Compound & Symmetry & System & Method & Remark & Result \\
\hline
Ga$_{3}$In$_{4}$As$_{7}$ & #8 & neutral missing In atom (site 3 of 4), 42-atom simulation cell & GGA-PBE & doubtful & total spin moment per cell 0.001 μ_B; largest local spin magnetic moment μ$_{spin}$ 0.000 μ_B \\
Cr$_{2}$ZnO$_{2}$Se$_{2}$ & #8 & neutral missing Se atom (site 1 of 3), 28-atom simulation cell & GGA-PBEsol & - & total spin moment per cell 26 μ_B \\
Ga$_{4}$SeS$_{3}$ & #156 & neutral Ga-on-Se antisite defect, (0001)-oriented, in-plane biaxial strain of -0.8%, supercell size 32 atoms & GGA-PBE & doubtful & total spin moment per cell 0.000 μ_B; largest local spin magnetic moment μ$_{spin}$ 0.000 μ_B \\
galena (PbS) & Fm-3m & neutral S-on-Pb antisite, 32-atom cell & GGA-PBE & doubtful & total spin moment per cell 2 μ_B \\